Computed values

1. tungsten molybdenum chromium nitride W2Mo2CrN5 (P3m1), ordered P3m1 structure with 4% unlike-atom pairs: TM DOS near E_F (about ±0.4 eV) 0.661 states/eV per atom
2. C14H10N4O4 (P-1), -1.6% uniaxial strain along [100]: r2SCAN+D3(BJ) computed smallest valence-to-conduction band gap at the same k-point 2.815 eV